Calculations on Hf substituting for Ta in Li2TaNbO6 (R3) (1 in 4) with DFT-PBEsol yield a M$_{tot}$ per cell of 1 Bohr magnetons and a largest on-site spin moment of 0.098 Bohr magnetons.